DFT (LDA) gives trigonal Mg₃S₂Te [P3̄m1] (-3% uniaxial deformation along [112̄0]) a theoretical electronic band gap of 0.00 eV. DFT-HSE06 predicts that monoclinic Au₈Zn₂Mg [C2/m] has a theoretical electronic band gap of 0.00 eV. DFT-HSE06 gives tetragonal LuInSn₂ [P4/nmm] ([110]–[001] shear strain: +4.5%) a theoretical electronic band gap of 0.00 eV. DFT (LDA) predicts that cubic V₄RhPt [F4̄3m] has a theoretical electronic band gap of 0.00 eV. DFT (LDA) gives orthorhombic FeCo₃Ge [Cmcm] (P = 6 GPa) a theoretical electronic band gap of 0.00 eV. DFT-HSE06 predicts that monoclinic Mg₂CuHg₃O₆ [C2/m] (remark: doubtful) has a theoretical electronic band gap of 1.87 eV. HISS predicts that monoclinic Ba₂Au₆Tl₅Pb [Pm] has a theoretical electronic band gap of 0.00 eV. DFT-HSE06 predicts that orthorhombic Ti₃MoCo₂Si₂Ge [Amm2] has a theoretical electronic band gap of 0.00 eV. rVV10 predicts that monoclinic Zr₄FeNiSb₂ [Pm] has a theoretical electronic band gap of 0.00 eV. DFT-HSE06 predicts that tetragonal MgSn₃O₄ [I4mm] ([110]–[001] shear strain: +3.6%) has a theoretical electronic band gap of 1.47 eV. DFT-HSE06 gives orthorhombic Sc₄P₂SbAsO₁₆ [Immm] (+1.2% uniaxial deformation along [010]) a theoretical electronic band gap of 2.78 eV. HSE06+D3(BJ) gives monoclinic HfTi₂S₆ [C2/m] (fixed HfZr₂S₆ cell) a theoretical electronic band gap of 1.25 eV. DFT-HSE06 gives orthorhombic Au₂CdSiS₂Se₂ [Fmm2] a theoretical electronic band gap of 0.88 eV. DFT-HSE06 gives NaCuS [P63/mmc] a theoretical electronic band gap of 1.56 eV. HSE06+D3 gives rhombohedral ytterbium oxychloride [R3̄m] (-2% uniaxial deformation along [112̄0]) (remark: 4f levels left out) a theoretical electronic band gap of 6.08 eV. DFT-PBEsol gives Hf2Pb [I4/mcm] a theoretical electronic band gap of 0.00 eV.